Task: estimate the rev-vdW-DF2 result for single Sb atom on freestanding pristine monolayer 1H-NbS₂ (remark: not checked against measurements).
Answer: through-sheet diffusion barrier from where the atom lands 5.05 eV

Q: What does r2SCAN+rVV10 give for wurtzite GaN with Sc on 25% of the cation sites ((0001) film at +2% biaxial strain, one quasi-random Ga36Sc12N48 cell) (remark: this method missed its lab check)?
A: The optical dielectric constant normal to the c-axis is 5.79 and the high-frequency dielectric constant parallel to the c axis is 5.90.

Task: estimate the rev-vdW-DF2//r2SCAN+rVV10 result for the reaction acetone → C3H6O* (in which the surface's O-Si bond parts) on amorphous SiO2 with 4.1 OH per nm² (1.45 nm² cell) (remark: r2SCAN+rVV10 missed its lab check on barriers; one patch of a glass that a learned potential made; the slab has a lower form).
Answer: activation barrier relative to the adsorbed state 2.02 eV and TS energy relative to separated reactants 0.88 eV

Q: What does r2SCAN+rVV10//rev-vdW-DF2 give for adsorbed CH₃CC on Si/Ti-terminated Ti₅Si₃(0001) (remark: the same calculation in rev-vdW-DF2 missed its lab check; run without spin, with rev-vdW-DF2's change with spin added; the program warned about an electronic state)?
A: The reaction energy of formation from gaseous CH₄ and gaseous H₂ is 1.65 eV.

Q: What does optB88-vdW//rev-vdW-DF2 give for the elementary step IrF₆* + Si* ⟶ IrF₅* + SiF* on Si-precovered Ir(111) at 7.8 Si per nm² (simulation cell of 1.03 nm² in the surface plane) (remark: the same calculation in rev-vdW-DF2 missed its lab check on clean surfaces' barriers; only an estimate, as no saddle converged; it binds differently on the clean surface; the top lies below the separated reactants or products)?
A: The E_TS(covered) − E_TS(clean), both relative to the gas phase is -2.51 eV.

Task: estimate the GGA-PBEsol result for the [11̄1]-oriented step edge on the (110) face of nickel monoaluminide (NiAl) (Pm3̄m) (unreconstructed, monatomic step, from vicinal (5 4 1̄), terrace width 10.5 Å).
Answer: reduction in step energy per period due to relaxation 158 meV, number of missing neighbors within 2.98 Å per step period, in excess of those of the terraces 4, step-edge repeat length 4.96 angstrom and ledge height 2.02 angstrom

Task: estimate the r²SCAN result for Ge-doped ZnO (P63mc, 1.39% of Zn sites substituted, 5.9×10²⁰ cm⁻³) (neutral dopants on a regular lattice, r2SCAN cell of the dopant-free crystal, SOC off) (remark: the same calculation in HSE06 missed its lab check).
Answer: optical band gap widening of the undoped host with the same number of electrons in the rigid-band model 1.353 eV, optical mass m_opt of the unperturbed host bands filled to the same electron concentration 0.470 m₀ and unscreened plasma energy of the undoped host in the rigid-band approximation at the same electron concentration 1.86 eV

Q: What does r2SCAN ΔSCF give for the C–vacancy complex (C_O–Vac_O) in HZO (HfZrO₄) (Pc) (polar orthorhombic phase, Hf and Zr in alternate (001) planes, charge +2, on the O site with 2 Hf at 2.04 to 2.14 Å and 1 Zr at 2.17 Å and the O site with 2 Zr at 2.03 to 2.16 Å and 1 Hf at 2.13 Å, atom: C with 1 O at 1.57 Å, 1 Zr at 2.17 Å and 2 Hf at 2.17 to 2.32 Å, part of the defect) (remark: such values missed their lab check)?
A: The C 1s BE shift referenced to the carbon-on-oxygen defect with charge -2 is 3.17 eV, the C 1s initial-state CLS vs. C_O (q = -2) is 3.01 eV and the final-state relaxation contribution to the C 1s BE shift (reference: C on the O sublattice at charge -2) is 0.16 eV.

Task: estimate the RPBE//rev-vdW-DF2 result for Al(CH₃)₃Cl(a) → Al(CH₃)₃(a) + Cl(a) on the Mo(111) facet (remark: no saddle, as the path falls straight to the products).
Answer: energy of the highest point on the proposed path relative to the adsorbed reactant 0.20 eV

Q: What does HSE06 on r2SCAN+rVV10 geometries give for an unsupported (011) nanosheet comprising 8 cationic layers of m-ZrO₂ (P21/c) (each face with 1 extra O in peroxide form per 38 Å² surface cell) (remark: not checked against measurements)?
A: The γ_surf (mean of both faces, relative to the crystal and free O2 at 0 K) is 1.58 J/m2, the formation energy relative to monoclinic P21/c bulk and gas-phase O₂ at 0 K is 469.0 meV per cation, the adsorption energy per O atom as peroxide, relative to the bare film and O₂ (negative if favorable) is 0.234 eV, the magnitude of the vacuum-level step across the film is 0.01 eV and the ionisation potential shift relative to the clean slab (measured from the bulk valence band maximum, averaged over the two faces) is 1.03 eV.

Q: What does LAK on r2SCAN geometries give for an In atom (neighbours O at 2.16, 2.17, 2.18, 2.20 and 2.31 Å; nearest metal Ga at 2.97 Å; 2.13 Å from the defect) at an O vacancy (charge +1; the missing O was bonded to 1 In, 1 Ga and 2 Zn; nearest metals Ga at 1.6 Å, In at 2.1 Å, Zn at 2.2 Å, Zn at 2.9 Å and Zn at 2.9 Å) in amorphous In-Ga-Zn-O (In:Ga:Zn = 5:1:6) (remark: a learned potential made the glass; it may ionize in a larger cell; this form is never the stable one in HSE06)?
A: The s-like net spin within the atom's PAW radius is 0.045 electrons, the l = 1 projected spin population in the atom's PAW augmentation sphere is 0.046 electrons and the d spin density integrated over the atom's PAW sphere is 0.011 electrons.

Task: estimate the r2SCAN+rVV10 result for EtOH adsorbed on θ-TaN(0001), with a full layer of NH in the places of the next N (adsorbed without dissociation, 1.12/nm²) (remark: an idealized termination).
Answer: adsorbate net charge from Bader analysis -0.03 e and ΔWF on adsorption 0.37 eV